Simulation summary

Pr3Cu4Sn4 (Immm) / r²SCAN / B0: 82 GPa
lithium lead triiodide (P2_1/m, #11), (10-1) surface plane / r²SCAN / surface energy per unit area: 0.10 J/m^2
Zr3Zn5 (P4/mmm, #123) / r2SCAN+rVV10 / net spin moment: 0.00 μB per atom
Y2NiAlGe5 (Amm2), (011) surface, no spin / r²SCAN / surface energy per unit area: 1.15 J/m^2
In8SbAs7 (F-43m, #216) / r²SCAN / B0: 55 GPa
stannite Cu2ZnSiTe4 (I-42m, #121) / HSE / calculated VBM–CBM gap: 1.03 eV [measured: band gap = 1.47 eV (stannite, 300 K, direct)]
NbO(AsO4) (P4/n, #85) / HSE / calculated VBM–CBM gap: 4.72 eV
Cd4ZnS5 (R3m, #160) / DD-r2SCANH with spin-orbit coupling / calculated VBM–CBM gap: 2.67 eV
Pd7SnP2 (I4/mmm, #139) / r²SCAN / formation energy per atom: -0.52 eV atom⁻¹
Ba3SrNb2O9 (P6_3/m, #176), (0001) surface plane / HSE06, as a correction to r2SCAN / HSE06 depth of the valence band maximum below the vacuum level: 4.28 eV / HSE06 electron affinity: -1.03 eV
Na2AgSb (Cmcm), neutral Na vacancy / r2SCAN+rVV10 / energy to create a vacancy of the most electropositive constituent: 1.82 eV / vacancy-induced Δμ_tot: 0.00 μB
CsHgBr3 (C2/c, #15) / r2SCAN+rVV10 / formation energy per atom: -1.19 eV atom⁻¹
K2Pb3I8 (C2/m, #12), Tl substituting for Pb / the study of a defect (r2SCAN+rVV10, against HSE06's band edges, with one trapped carrier's self-interaction removed) / mid-gap defect formation energy in the most favourable chemical-potential limit: 0.75 eV
LiAl31 (Pm-3m, #221) / r²SCAN / net spin moment: 0.00 μB per atom
Ta2Au (P42/mnm), (101) surface / r²SCAN / surface energy per unit area: 2.39 J/m^2
YZr4N5 (Immm, #71) / r²SCAN / net spin moment: 0.00 μB per atom
Cr2TcSe4 (C2/m, #12) / r2SCAN+rVV10 / ρ: 6.50 g/cm^3 / energy relative to competing phases: 83 meV atom⁻¹ / energy of cohesion: 4.19 eV atom⁻¹ / total density of states (TDOS) at EF: 0.13 per eV per atom
HgGa4As4S (R3m) / HSE / average volume per atom: 23.4 A^3/atom
FeZr7O16 (P1, #1) / r²SCAN / B0: 180 GPa
NiOsSb4 (C2/m, #12) / r2SCAN+rVV10 / average volume per atom: 21.4 A^3/atom
SrTiSi3O9 (P-6c2) / r²SCAN / average volume per atom: 12.9 A^3/atom
CaCd4Te5 (P3m1), (10-11) surface / r2SCAN+rVV10 (remark: perhaps lowered by a distortion) / surface energy per unit area: 0.37 J/m^2
MnAg20Au15 (Pmm2, #25), isolated Mn solute atom / r²SCAN (remark: with the Mn on Ag) / dissolution energy of the dopant: -0.32 eV / dopant ΔH_sol at saturation: 0.35 eV / ΔV per solute atom: -1.3 Å^3 / dopant–vacancy binding energy: 0.05 eV
carbon (Immm, #71) / HSE / calculated VBM–CBM gap: 1.36 eV [measured: C (diamond II, Fd-3m): band gap = 5.47 eV]